Q: What does PBEsol on HSE06 geometries give for the Si_Hf–Hᵢ complex in HfSiO₄ [I4₁/amd, no. 141] (charge +2, spin 1/2, about C1 symmetry, nucleus: H with 1 O at 0.98 Å, part of the defect, 2.79 Å from the atom with the most spin)?
A: The A_iso(¹H) is 0.04 MHz, the ¹H dipolar hyperfine coupling T (A∥ = a_iso + 2T) is 2.03 MHz and the Voronoi spin population of the atom is -0.001 electrons.

Task: estimate the DFT-HSE06 result for the Na_Mg–Hᵢ complex in MgO (charge -1, spin 1/2, about C3v symmetry, nucleus: H with 1 Na at 1.84 Å, 3 Mg at 1.86 Å and 4 O at 1.95 to 2.00 Å, part of the defect and with the most spin) (remark: this charge is never the stable one).
Answer: A_iso(¹H) 1246 MHz, ¹H dipolar hyperfine coupling T (A∥ = a_iso + 2T) -0.21 MHz, Voronoi spin population of the atom 0.536 electrons, spin-up minus spin-down s occupation in the atom's PAW sphere 0.320 electrons and net p-electron spin within the atom's projector augmented-wave sphere 0.001 electrons